Calculated properties

| Crystal | Space group | Theory | Result | observed |
|---|---|---|---|---|
| orthorhombic ordered ZnSe$_{0.5}$Te$_{0.5}$ | Pmm2 | HSE06 hybrid DFT | calculated widest gap near the Fermi level 1.740 eV; calculated gap between filled and empty levels 1.740 eV | ZnSe0.5Te0.5 (alloy, F-43m): band gap = 2.12 eV |
| monoclinic PtPdTe$_{2}$Se$_{2}$ | Pc | DFT (PBEsol) | volume 21.5 Å³ per atom | - |